DFT results

[PBE] L12 triuranium silicide (1 1 1): E_surf = 1.73 J m-2
[r²SCAN] EuCo2As2 (I4/mmm): volume = 16.8 Å^3/atom